When CsRb2I3 (#164) is calculated with r²SCAN+D3(BJ), the heat of formation is -1.93 eV atom⁻¹.

We ran PET-OMAD-S (machine-learned potential) on MoWC (#31) and found that its heat of formation is -0.14 eV atom⁻¹.

We ran PET-OMAD-S (machine-learned potential) on TiAl2 (Cmcm) and found that its heat of formation is -0.36 eV atom⁻¹.

When HfWN2 (#187) is calculated with r2SCAN meta-GGA, the heat of formation is -1.01 eV atom⁻¹.

When TiMoN (#109) is calculated with r2SCAN meta-GGA, the heat of formation is -0.91 eV atom⁻¹.

We ran PET-OMat-S (machine-learned potential) on In2AlN3 (#164) and found that its heat of formation is -0.13 eV atom⁻¹.

We ran MACE-MPA-0 (machine-learned potential) on HfIr3 (Pm-3m) and found that its heat of formation is -0.80 eV atom⁻¹.

When HfMg2B6 (#166) is calculated with DFT (PBEsol), the heat of formation is -0.39 eV atom⁻¹.

We ran DFT-LDA on PdPtSn2 (#164) (remark: doubtful: it includes the strain energy of another functional's geometry) and found that its heat of formation is -0.53 eV atom⁻¹.

When WMoCSi (#25) is calculated with r²SCAN+SOC, the heat of formation is 0.05 eV atom⁻¹.

We ran DFT (PBEsol) on B1 SiC and found that its heat of formation is 0.38 eV atom⁻¹. In the lab, SiC (3C, F-43m) shows a formation enthalpy of -64 kJ/mol, or -0.332 eV/atom.

We ran DFT (PBEsol) on InAuPtSn (#156) and found that its heat of formation is -0.39 eV atom⁻¹.

We ran DFT (PBEsol) on Nb3VFe4Sb4 (#215) and found that its heat of formation is -0.37 eV atom⁻¹.

When Pt2CuIn (#123) is calculated with MACE-MPA-0 (machine-learned potential), the heat of formation is -0.37 eV atom⁻¹.

We ran DFT-LDA on NaAs3 (#166) and found that its heat of formation is 0.39 eV atom⁻¹.

When TiTa2Ru3 (#123) is calculated with r2SCAN meta-GGA, the heat of formation is -0.52 eV atom⁻¹.